Calculated properties

At the r²SCAN level, B2 PdCu (Pm-3m) shows a centroid of the occupied copper d states of -1.94 eV.